Calculated properties

With r²SCAN+rVV10, we obtain for a surface Ti atom (bonded to H and 5 N; level with the adsorbate-free surface's top heavy atom) beside the adsorbed product of the step H2O → OH* + H* (H2O dissociates at a bond to H) on clean TiN(100) (adsorbate coverage of 0.86 per nm²) (remark: the product may have lower forms) a d(Ti–H) of 1.78 Å, a smallest bonded Ti–N distance of 2.12 Å and a Ti-N bond length (max) of 2.19 Å.